Calculated properties

When Al on Ga's site next to interstitial N in wurtzite GaN (P63mc) (charge 0, spin 1/2, about C1 symmetry, nucleus: Ga with 4 N at 1.86 to 1.93 Å, 1.86 Å from the atom with the most spin) is calculated with r2SCAN on HSE06 geometries (remark: the isotropic part lacks core polarization; in a test radical the isotropic part was over 25% off the all-electron value), the A$_{iso}$(⁶⁹Ga) is -84.2 MHz and the ⁶⁹Ga anisotropic hyperfine parameter b (A∥ = a + 2b) is 2.61 MHz.